Computed values

monoclinic ZrO2 (space group P2_1/c, #14), Si(Zr) center, charge -1, spin 1/2, about C1 symmetry, nucleus: O with 3 Zr at 2.08 to 2.14 Å, 2.83 Å from the atom with the most spin by r2SCAN on HSE06 geometries -> ¹⁷O C_Q 0.84 MHz, Voronoi spin population of the atom 0.045 electrons
single Cu adatom on the Cu_0.75Mo_0.25 surface alloy on Cu(100) (alloyed in the top layer only) by transition-state theory on PBEsol (remark: not checked against measurements; the added element's arrangement is assumed; the prefactor is assumed, and may be tenfold off) -> exchange rate per path with a surface atom at 25 °C 0.033 s⁻¹, exchange rate per path with a surface atom at 100 °C 22 s⁻¹, exchange rate per path with a surface atom at 250 °C 37000 s⁻¹, exchange rate per path with a surface atom at 400 °C 2.3e+06 s⁻¹
gaseous SiCpF, name: (cyclopentadienyl)fluorosilicon by B2GP-PLYP-D3(BJ)//ωB97X-D3(BJ) (remark: not checked against measurements) -> IE_v 9.08 eV, first adiabatic ionization energy 8.29 eV
Mg(NH2)⁻ formation by gas-phase elimination of atomic Br from MgBr(NH2)⁻ by ωB97M-V//ωB97X-D3(BJ) (remark: not checked against measurements) -> dissociation energy D_0 3.73 eV